Mg2Sc2N2SO (I4/mmm, No. 139)
functional: DFT (LDA)
ΔEf: -1.99 eV/atom

In3Al2PSb4 (R3m, No. 160)
functional: optB86b-vdW
remark: doubtful: it includes the strain energy of another functional's geometry
ΔEf: -0.11 eV/atom

AgRhCuSi (F-43m, No. 216)
functional: DFT (LDA)
ΔEf: -0.14 eV/atom

Sn5C3 (R3m, No. 160)
functional: PET-OMAD-S (machine-learned potential)
ΔEf: 0.61 eV/atom

CsKLi2Se2 (P4mm, No. 99)
functional: PET-MAD-S 1.6 (machine-learned potential)
ΔEf: -1.39 eV/atom

Pt2B (P63/mmc, No. 194)
functional: DFT-PBEsol
ΔEf: -0.20 eV/atom

RbK2H2F (I4/mmm, No. 139)
functional: DFT-PBEsol
ΔEf: -1.03 eV/atom

GdFClI (R3m)
functional: r2SCAN+D3(BJ)
ΔEf: -2.99 eV/atom

Pd4Zn2CdSn (P4/mmm, No. 123)
functional: PET-OMAD-S (machine-learned potential)
remark: doubtful: it relaxed to a cell whose proportions differ from the given one's by over 8%
ΔEf: -0.49 eV/atom

ZrRhCo4 (F-43m, No. 216)
functional: DFT-PBEsol
ΔEf: -0.25 eV/atom

Cd2Sn2AsSb3 (C2, No. 5)
functional: DFT-r2SCAN
ΔEf: -0.11 eV/atom

TaCu2Al (P4/mmm)
functional: DFT-r2SCAN
ΔEf: -0.12 eV/atom

Ba2HfOS3 (Immm, No. 71)
functional: DFT-r2SCAN
ΔEf: -2.61 eV/atom

Ca2YGa3 (P4/mmm, No. 123)
functional: DFT-r2SCAN
ΔEf: -0.55 eV/atom

TiPtAuCu (I-4m2)
functional: DFT-HSE06
ΔEf: -0.54 eV/atom

K2MnCl5Br (I4mm)
functional: optB88-vdW
remark: doubtful: it includes the strain energy of another functional's geometry
ΔEf: -1.64 eV/atom

BaSrSn2N4 (I-4, No. 82)
functional: PBEsol+D3(BJ)-ATM
ΔEf: -0.53 eV/atom

Mo2GeSi3 (Amm2, No. 38)
functional: DFT-PBEsol
ΔEf: -0.50 eV/atom

In3BP4 (P-4m2, No. 115)
functional: MACE-MPA-0 (machine-learned potential)
ΔEf: 0.00 eV/atom

Fe3Mo3Pt2 (R32, No. 155)
functional: DFT-r2SCAN
remark: doubtful: it relaxed to a cell whose proportions differ from the given one's by over 8%
ΔEf: 0.01 eV/atom

WNb5 (C2/m, No. 12)
functional: DFT-HSE06
ΔEf: -0.01 eV/atom

SnPb2SiO8 (Immm)
functional: SevenNet-l3i5 (machine-learned potential)
ΔEf: -1.35 eV/atom

K5AuI4 (I4/mmm, No. 139)
functional: DFT (LDA)
ΔEf: -1.39 eV/atom

TiVMo2O6 (R3)
functional: GAM
remark: doubtful: it includes the strain energy of another functional's geometry
ΔEf: -1.52 eV/atom